Computed values

Within r²SCAN with HSE06 band edges, a manganese-for-copper substitution (MnCu) in Cu2GaAlSe2S2 (C2) (2a position with (x, y, z) = (0, 0, 0)) is found to have a unpaired electrons (charge +1) of 5 and a unpaired electrons (charge 0) of 4.
The selenium self-interstitial (Se_i) in CdZn7Se8 (F-43m) was studied in r²SCAN with HSE06 band edges, where its unpaired electrons (charge +1) equals 1 and its unpaired electrons (charge 0) equals 0.00.
An iron-for-gallium substitution (FeGa) in wurtzite GaSb was studied in r²SCAN+rVV10 with HSE06 band edges, where its unpaired electrons (charge 0) equals 5 and its unpaired electrons (charge -1) equals 4.
Within r²SCAN with HSE06 band edges, a vacant iron site (VFe) in FeSe2 (Pa-3) (remark: further charges may be stable) is found to have a unpaired electrons (charge -2) of 0.00.
Within r²SCAN with HSE06 band edges, antisite selenium on the cadmium sublattice (SeCd) in CdZn3Se4 (P-43m) (remark: further charges may be stable) is found to have a unpaired electrons (charge +2) of 0.00, a unpaired electrons (charge +1) of 1, a unpaired electrons (charge 0) of 0.00 and a unpaired electrons (charge -2) of 0.00.
Within r²SCAN with HSE06 band edges, an yttrium-for-barium substitution (YBa) in tetragonal BaMoO4 (remark: further charges may be stable) is found to have a unpaired electrons (charge +1) of 0.00 and a unpaired electrons (charge 0) of 1.
Within r²SCAN with HSE06 band edges, C on N's site in GaAlN2 (P3m1) (site 1b at 1/3 2/3 0.87) is found to have a unpaired electrons (charge +1) of 2, a unpaired electrons (charge 0) of 1 and a unpaired electrons (charge -1) of 0.00.
Within r²SCAN+rVV10 with HSE06 band edges, a vacant cesium site (VCs) in CsLiHgS2 (Cmme) (remark: further charges may be stable) is found to have a unpaired electrons (charge 0) of 1 and a unpaired electrons (charge -1) of 0.00.
An aluminum-for-silicon substitution (AlSi) in kesterite Ag2ZnSiSe4 was studied in r²SCAN with HSE06 band edges, where its unpaired electrons (charge 0) equals 1 and its unpaired electrons (charge -1) equals 0.00.
Within r²SCAN with HSE06 band edges, a vacant oxygen site (VO) in La3CoWO6S3 (P63/m) (remark: further charges may be stable) is found to have a unpaired electrons (charge +2) of 0.00 and a unpaired electrons (charge +1) of 1.
Within r²SCAN+rVV10 with HSE06 band edges, the tellurium self-interstitial (Te_i) in defect chalcopyrite ZnGa2Te4 (I-4) (remark: further charges may be stable) is found to have a unpaired electrons (charge +2) of 0.00, a unpaired electrons (charge 0) of 0.00 and a unpaired electrons (charge -1) of 1.
Within r²SCAN with HSE06 band edges, a vacant arsenic site (VAs) in Zn2Sn2AsP3 (C2) is found to have a unpaired electrons (charge +1) of 0.00, a unpaired electrons (charge 0) of 1 and a unpaired electrons (charge -1) of 0.00.
A cobalt-for-niobium substitution (CoNb) in BaNb2O6 (Pbam) was studied in r²SCAN with HSE06 band edges, where its unpaired electrons (charge +2) equals 4, its unpaired electrons (charge +1) equals 3, its unpaired electrons (charge 0) equals 2, its unpaired electrons (charge -1) equals 1, its unpaired electrons (charge -2) equals 0.00 and its unpaired electrons (charge -3) equals 3.
Within r²SCAN+rVV10 with HSE06 band edges, the scandium self-interstitial (Sc_i) in Sc2TeS2 (Immm) (remark: further charges may be stable) is found to have a unpaired electrons (charge +3) of 0.00 and a unpaired electrons (charge +2) of 1.
Within r²SCAN with HSE06 band edges, the tantalum self-interstitial (Ta_i) in Y3TaO7 (C2221) is found to have a unpaired electrons (charge +5) of 0.00, a unpaired electrons (charge +4) of 1, a unpaired electrons (charge +3) of 0.00, a unpaired electrons (charge +1) of 0.00, a unpaired electrons (charge 0) of 1 and a unpaired electrons (charge -1) of 0.00.
B vacancy in K3BAs2 (C2/c) was studied in r²SCAN+rVV10 with HSE06 band edges, where its unpaired electrons (charge +1) equals 2, its unpaired electrons (charge 0) equals 1 and its unpaired electrons (charge -1) equals 0.00.
Within r²SCAN+rVV10 with HSE06 band edges, interstitial F in BaTe2F10 (C2/c) is found to have a unpaired electrons (charge +1) of 0.00, a unpaired electrons (charge 0) of 1 and a unpaired electrons (charge -1) of 0.00.
Within r²SCAN with HSE06 band edges, V on Li's site in Li5ReO6 (C2/m) (site 4g at 0 0.32 0) (remark: further charges may be stable) is found to have a unpaired electrons (charge +4) of 0.00, a unpaired electrons (charge +3) of 1, a unpaired electrons (charge +2) of 2 and a unpaired electrons (charge +1) of 3.
Within r²SCAN with HSE06 band edges, an iron-for-magnesium substitution (FeMg) in orthorhombic MgSiN2 is found to have a unpaired electrons (charge +1) of 5, a unpaired electrons (charge 0) of 4 and a unpaired electrons (charge -1) of 3.
An aluminum-for-germanium substitution (AlGe) in Ca4GeN4 (P21/c) was studied in r²SCAN with HSE06 band edges, where its unpaired electrons (charge +2) equals 1, its unpaired electrons (charge +1) equals 0.00, its unpaired electrons (charge 0) equals 1 and its unpaired electrons (charge -1) equals 0.00.
Within r²SCAN with HSE06 band edges, interstitial O in Mg3HgO4 (Cmmm) (remark: further charges may be stable) is found to have a unpaired electrons (charge 0) of 0.00, a unpaired electrons (charge -1) of 1 and a unpaired electrons (charge -2) of 0.00.
Within r²SCAN with HSE06 band edges, a vacant oxygen site (VO) in ErBi2O4Cl (P4/mmm) (remark: further charges may be stable) is found to have a unpaired electrons (charge +2) of 0.00 and a unpaired electrons (charge +1) of 1.
Within r²SCAN+rVV10 with HSE06 band edges, a bromine-for-sulfur substitution (BrS) in P2N6H10S (P21/c) is found to have a unpaired electrons (charge +1) of 0.00, a unpaired electrons (charge 0) of 1 and a unpaired electrons (charge -1) of 0.00.
Antisite silver on the indium sublattice (AgIn) in AgIn2PSe2 (I-4m2) was studied in r²SCAN+rVV10 with HSE06 band edges (remark: further charges may be stable), where its unpaired electrons (charge 0) equals 2, its unpaired electrons (charge -1) equals 1 and its unpaired electrons (charge -2) equals 0.00.
Mg vacancy in MgZn2Te3 (Cc) was studied in r²SCAN+rVV10 with HSE06 band edges (remark: further charges may be stable), where its unpaired electrons (charge -1) equals 1 and its unpaired electrons (charge -2) equals 0.00.
An iron-for-carbon substitution (FeC) in beta-SiC was studied in r²SCAN with HSE06 band edges, where its unpaired electrons (charge +3) equals 3, its unpaired electrons (charge +1) equals 1 and its unpaired electrons (charge 0) equals 0.00.
Antisite selenium on the cadmium sublattice (SeCd) in Cd4SeS3 (R3m) (3a position with (x, y, z) = (0, 0, 0.5)) was studied in r²SCAN+rVV10 with HSE06 band edges (remark: further charges may be stable), where its unpaired electrons (charge +1) equals 1, its unpaired electrons (charge 0) equals 0.00 and its unpaired electrons (charge -1) equals 1.
The lithium self-interstitial (Li_i) in Li7NbO6 (R3) was studied in r²SCAN with HSE06 band edges (remark: further charges may be stable; The perfect crystal gains by a distortion that a defect or a carrier set off in another calculation, so it is probably unstable at 0 K, and these numbers are for the undistorted form), where its unpaired electrons (charge +1) equals 0.00 and its unpaired electrons (charge 0) equals 1.
A vacant germanium site (VGe) in Ag2MgGeS4 (I-4) was studied in r²SCAN with HSE06 band edges, where its unpaired electrons (charge +2) equals 0.00, its unpaired electrons (charge +1) equals 1, its unpaired electrons (charge 0) equals 0.00 and its unpaired electrons (charge -2) equals 0.00.
A vacant nitrogen site (VN) in BaSi6ON8 (Imm2) (Wyckoff position 4c at (0.23, 0, 0.44)) was studied in r²SCAN with HSE06 band edges (remark: further charges may be stable), where its unpaired electrons (charge +1) equals 0.00, its unpaired electrons (charge 0) equals 1, its unpaired electrons (charge -1) equals 0.00, its unpaired electrons (charge -2) equals 1 and its unpaired electrons (charge -3) equals 0.00.
A chlorine-for-oxygen substitution (ClO) in Li2Mg2(SO4)3 (Pbcn) (on the 8d position, fractional coordinates 0.06, 0.45, 0.64) was studied in r²SCAN with HSE06 band edges, where its unpaired electrons (charge +1) equals 0.00, its unpaired electrons (charge 0) equals 1 and its unpaired electrons (charge -1) equals 0.00.
A vacant platinum site (VPt) in BaLa2PtO5 (P4/mbm) was studied in r²SCAN with HSE06 band edges (remark: further charges may be stable), where its unpaired electrons (charge +2) equals 0.00, its unpaired electrons (charge -1) equals 1 and its unpaired electrons (charge -2) equals 0.00.